First-principles data

formula; space group; system; theory; remark; result
Ta3NbN4; P-6m2; -; SCAN; -; density of states within about 0.2 eV of the Fermi level 0.037 states/eV per atom
TlKRb2Br4; P2/m; -; HSE06; without LO-TO splitting; highest zone-center phonon 110 cm-1
ZnVSrF6; P312; -; HSE06; -; largest spin moment on one atom 2.450 μB
AgY2Si; Fm-3m; -; MS-PBEl; -; formation energy -0.48 eV/atom
Au6PdIn; I4/mmm; -; HSE06; -; calculated band gap 0.00 eV
PtZrO4; I4_1md; -; vdW-DF-C09; doubtful: it includes the strain energy of another functional's geometry; formation energy -2.20 eV/atom
BePbN2; I-42d; on the lattice of BeGeN2; LDA; -; calculated smallest direct gap 0.357 eV
aluminum niobate; F-43m; -; SCAN; -; calculated band gap 5.17 eV
NiCo3Si8; Pm-3m; +3% biaxial strain in the (110) plane; r2SCAN+rVV10; -; "density of states within about 0.4 eV of the Fermi level 0.285 states/eV per atom; energy relative to the unstrained cell 21.13 meV/atom; mean in-plane stress, positive in tension 8.586 GPa"
ordered Ga0.875Al0.125S; P3m1; +1% uniaxial strain along [11-20]; rVV10; -; volume 22.5 Å³/atom
Ag2Li2KNBr2; R-3m; -; M06-SX; -; calculated band gap 1.70 eV
Ba4As5P7; P1; -; HSE06; -; mean distance from As to its 2 nearest neighbours 2.316 Å
Y2S2Se; Immm; -; PET-OMAD-S (machine-learned potential); -; volume 26.6 Å³/atom
SnAl3Co4; P4/mmm; -; PBEsol; without LO-TO splitting; highest zone-center phonon 406 cm-1
Ga2Ag6Ca3Sr; R3m; -; N12; -; volume 21.8 Å³/atom
GaRuZn; Pmmm; -; LDA (VWN); -; "density of states within about 0.2 eV of the Fermi level 0.499 states/eV per atom; mean Fermi velocity 5.806 10⁵ m/s"
VSnS2Se2; P-3m1; +2% biaxial strain in the (0001) plane, other dimensions held; HSE06+D3(BJ); doubtful; calculated band gap 0.51 eV
ZnPb4S5; R-3m; -; r2SCAN; without LO-TO splitting; highest zone-center phonon 251 cm-1
PtLaZn; P4/nmm; -; PBEsol; -; calculated band gap 0.00 eV
TaTiBa2O6; P4/mmm; -; MACE-MPA-0 (machine-learned potential); -; "elastic constant C44 88.33 GPa; Poisson's ratio (Hill average) 0.256; longitudinal speed of sound in a polycrystal 6.037 km/s; transverse speed of sound in a polycrystal 3.458 km/s; elastic Debye temperature 477.4 K"
VTaMgO2F8; Cm; -; r2SCAN+D3(BJ); -; formation energy -3.25 eV/atom
ordered Al0.25In0.75O; Amm2; -; PBEsol+D3(BJ)-ATM; -; formation energy -1.63 eV/atom
MgTiZr2C; P4/mmm; on the lattice of MgScZr2C; PBEsol; -; "resistivity from phonons at 300 K (in the basal plane) 38.44 μΩ cm; resistivity from phonons at 300 K (along c) 37.81 μΩ cm; electron-phonon coupling constant λ 0.335; electrons' mean free path at 300 K 4.416 nm"
CdZnBa3Sb4; Cm; -; LDA+U; -; energy of mixing from Ba3Zn2Sb4 and Ba3Cd2Sb4 in the C2/m structure 6.152 meV/atom